| Compound | Space group | Case | Method | Result |
|---|---|---|---|---|
| trigonal ordered MoTe1.5Se0.5 | No. 156 | - | r2SCAN+rVV10 | net magnetic moment 0.00 μB per atom |
| Zr2BTe | P63/mmc | - | DFT-PBEsol | resistivity at 300 K 34.2 μΩ cm |
| rhombohedral TiScB2C | No. 160 | - | DFT-r2SCAN | formation energy -0.87 eV per atom |
| NbI5Cl6 | P-1 | - | r2SCAN+rVV10 with independent particles and HSE06's gap, at long wavelengths | long-wave birefringence by independent particles 1.036; long-wave refractive index by independent particles 2.47 |
| trigonal SrTl2O2 | No. 164 | - | DFT-r2SCAN | computed band gap 2.08 eV |
| tetragonal HgRbCs2H4F | No. 140 | - | r2SCAN+rVV10 | density 4.83 g/cm³; energy above competing phases 20 meV/atom; cohesive energy 2.29 eV/atom |
| RaCd2As2 | I4/mmm | start: HSE06 | G0W0@HSE06 | least direct gap by G0W0 from HSE06 0.78 eV; excess of the least direct gap over the band gap by G0W0 from HSE06 0.00 eV |
| marcasite-type OsP2 | No. 58 | temperature: 300 | Boltzmann equation in PBEsol | mean lattice thermal conductivity at 300 K by the Boltzmann equation in PBEsol 43.92 W/(m K) |